DFT results

| Formula | Space group | Method | Remark | Enthalpy of mixing ΔH_mix from the P-3m1 end members HfP2O6F2 and HfP2O6Cl2 [meV per atom] |
|---|---|---|---|---|
| trigonal HfP2O6ClF | P3m1 | SevenNet-0+D3(BJ) (machine-learned potential) | doubtful: the cell and its end members may not have kept one structure | -2.799 |